When Sc$_{2}$Pd$_{9}$Sn [P4/mmm, tetragonal] is calculated with r²SCAN, the number of electrons in occupied 5p states per Sn atom is 2.4 and the centre of gravity of the occupied Sn 5p states with respect to the Fermi energy is -4.28 eV.
When Sc$_{3}$Ru$_{2}$Ir [P-3m1, trigonal] is calculated with r²SCAN, the number of electrons in occupied 3d states per Sc atom is 1.8, the centre of gravity of the occupied Sc 3d states with respect to the Fermi energy is -2.03 eV, the number of electrons in occupied 4d states per Ru atom is 7.6, the centre of gravity of the occupied Ru 4d states with respect to the Fermi energy is -1.66 eV, the number of electrons in occupied 5d states per Ir atom is 8.1 and the centre of gravity of the occupied Ir 5d states with respect to the Fermi energy is -2.60 eV.
We ran r²SCAN on Cu$_{4}$Au$_{3}$Ge [P4/mmm, tetragonal] and found that its number of electrons in occupied 4p states per Ge atom is 3.0 and its centre of gravity of the occupied Ge 4p states with respect to the Fermi energy is -4.45 eV.
When ordered GaSb$_{0.25}$As$_{0.75}$ [P-43m, cubic] is calculated with r2SCAN+rVV10, the number of electrons in occupied 4s states per Ga atom is 1.1, the occupied Ga 4s band center relative to the valence band maximum is -7.07 eV, the number of electrons in occupied 4p states per Ga atom is 1.9, the number of electrons in occupied 5s states per Sb atom is 1.4, the occupied Sb 5s band center relative to the valence band maximum is -9.48 eV and the number of electrons in occupied 5p states per Sb atom is 3.4.
When Cu$_{2}$SiO$_{3}$ [Cmc2$_{1}$, orthorhombic] is calculated with r²SCAN, the number of electrons in occupied 3d states per Cu atom is 9.7, the occupied Cu 3d band center relative to the valence band maximum is -1.68 eV, the number of electrons in occupied 3p states per Si atom is 0.9, the occupied Si 3p band center relative to the valence band maximum is -7.08 eV, the number of electrons in occupied 2p states per O atom is 5.2 and the occupied O 2p band center relative to the valence band maximum is -5.58 eV.
We ran r²SCAN on ScRhZnGa [F-43m, cubic] and found that its number of electrons in occupied 3d states per Sc atom is 2.1, its centre of gravity of the occupied Sc 3d states with respect to the Fermi energy is -2.22 eV, its number of electrons in occupied 4d states per Rh atom is 8.5, its centre of gravity of the occupied Rh 4d states with respect to the Fermi energy is -2.37 eV, its number of electrons in occupied 3d states per Zn atom is 9.9 and its centre of gravity of the occupied Zn 3d states with respect to the Fermi energy is -7.38 eV.
We ran r²SCAN on Ag$_{2}$HgCl$_{2}$F$_{2}$ [C2/m, monoclinic] and found that its number of electrons in occupied 2p states per F atom is 5.7 and its occupied F 2p band center relative to the valence band maximum is -3.72 eV.
When Au7GaGe2 [Cmmm] is calculated with r²SCAN, the number of electrons in occupied 5d states per Au atom is 9.7, the centre of gravity of the occupied Au 5d states with respect to the Fermi energy is -4.63 eV, the number of electrons in occupied 4s states per Ga atom is 1.4, the centre of gravity of the occupied Ga 4s states with respect to the Fermi energy is -6.66 eV, the number of electrons in occupied 4p states per Ga atom is 2.3 and the centre of gravity of the occupied Ga 4p states with respect to the Fermi energy is -4.68 eV.
When Sc$_{3}$Mg$_{2}$Zr$_{3}$ [Immm, orthorhombic] is calculated with r²SCAN, the number of electrons in occupied 3d states per Sc atom is 1.8, the centre of gravity of the occupied Sc 3d states with respect to the Fermi energy is -1.03 eV, the number of electrons in occupied 4d states per Zr atom is 3.3 and the centre of gravity of the occupied Zr 4d states with respect to the Fermi energy is -1.10 eV.
When Y$_{6}$SnSi$_{2}$ [Immm, orthorhombic] is calculated with r²SCAN, the number of electrons in occupied 4d states per Y atom is 2.1, the centre of gravity of the occupied Y 4d states with respect to the Fermi energy is -1.61 eV, the number of electrons in occupied 5s states per Sn atom is 1.3, the centre of gravity of the occupied Sn 5s states with respect to the Fermi energy is -7.69 eV, the number of electrons in occupied 5p states per Sn atom is 3.1 and the centre of gravity of the occupied Sn 5p states with respect to the Fermi energy is -2.36 eV.
We ran r2SCAN+rVV10 on Tl₂BiInI₆ [R3, No. 146] and found that its number of electrons in occupied 6s states per Tl atom is 2.0, its occupied Tl 6s band center relative to the valence band maximum is -5.10 eV, its number of electrons in occupied 6p states per Tl atom is 0.9, its number of electrons in occupied 6s states per Bi atom is 2.0, its occupied Bi 6s band center relative to the valence band maximum is -11.39 eV and its number of electrons in occupied 6p states per Bi atom is 2.3.
When D022 HfGa$_{3}$ [I4/mmm, tetragonal] is calculated with r²SCAN, the number of electrons in occupied 5d states per Hf atom is 3.4, the centre of gravity of the occupied Hf 5d states with respect to the Fermi energy is -2.39 eV, the number of electrons in occupied 4s states per Ga atom is 1.0, the centre of gravity of the occupied Ga 4s states with respect to the Fermi energy is -6.34 eV, the number of electrons in occupied 4p states per Ga atom is 2.0 and the centre of gravity of the occupied Ga 4p states with respect to the Fermi energy is -3.73 eV.